First-principles data

strontium copper tantalum oxide (Sr2CuTaO6) (space group C2/m, #12) / r2SCAN shifted to the HSE06 gap / n(589 nm) nearly ⊥ bc 2.21 / refractive index at 589 nm for light polarized along b 3.60 / n (λ = 589 nm, E at 10° to c) 3.73
LiSbO2 (space group P2_1/c, #14) / r2SCAN+rVV10 shifted to the HSE06 gap / refractive index at 589 nm for light polarized along b 1.98 / n (E ∥ c, λ = 589 nm) 2.05 / refractive index na at 589 nm 2.08
lithium thallium zinc selenide (LiTlZnSe2) (space group C2/m, #12) / r2SCAN shifted to the HSE06 gap / real part of the refractive index at 589 nm with the electric field 4° off the a axis 2.80 / refractive index at 589 nm for light polarized along b 2.86 / refractive index at 589 nm nearly normal to the ab plane 3.06
calcium copper zinc phosphide (Ca3Cu2Zn2P4) (space group P-3m1, #164) / r2SCAN shifted to the HSE06 gap / ordinary index no at 589 nm (E ⊥ c) 3.80 / n (E ∥ c, λ = 589 nm) 3.50
cesium neptunium tantalum oxide (Cs2NpTa3O12) (space group R-3m, #166) / r2SCAN shifted to the HSE06 gap / ordinary index no at 589 nm (E ⊥ c) 2.16 / n (E ∥ c, λ = 589 nm) 2.17
LaTi(PO4)2 (space group C2) / r2SCAN+U shifted to the HSE06 gap / refractive index at 589 nm for light polarized along b 1.75 / n (λ = 589 nm, E at 42° to c) 1.76 / real part of the refractive index at 589 nm with the electric field 46° off the a axis 1.82
C11H9BrN2O2 (space group P-1, #2) / r2SCAN+rVV10 shifted to the HSE06 gap / n (λ = 589 nm, E at 45° to b) 1.53 / real part of the refractive index at 589 nm with the electric field 38° off the a axis 2.00 / n (λ = 589 nm, E at 32° to c) 2.17
lithium calcium protactinium fluoride (LiCaPaF8) (space group I-4, #82) / r2SCAN shifted to the HSE06 gap / ordinary index no at 589 nm (E ⊥ c) 1.54 / n (E ∥ c, λ = 589 nm) 1.57
V3Mo(PO4)6 (space group P1, #1) / r2SCAN+U shifted to the HSE06 gap / n (λ = 589 nm, E at 43° to c) 2.49 / n (λ = 589 nm, E at 20° to b) 2.60 / real part of the refractive index at 589 nm with the electric field 14° off the a axis 2.69
potassium copper mercury sulfide (KCuHgS2) (space group P2/c, #13) / r2SCAN+rVV10 shifted to the HSE06 gap / real part of the refractive index at 589 nm with the electric field 25° off the a axis 2.41 / refractive index at 589 nm for light polarized along b 2.42 / n (λ = 589 nm, E at 10° to c) 2.61
CaLaCrTaO6 (space group Pc) / r2SCAN+U shifted to the HSE06 gap / refractive index at 589 nm for light polarized along b 2.13 / refractive index na at 589 nm 2.15 / refractive index along c* at a wavelength of 589 nm 2.20
Tl2PtBr4Cl2 (space group C2/m) / r2SCAN+rVV10 shifted to the HSE06 gap / n(589 nm) nearly ⊥ bc 2.37 / n (λ = 589 nm, E at 5° to c) 2.54 / refractive index at 589 nm for light polarized along b 2.54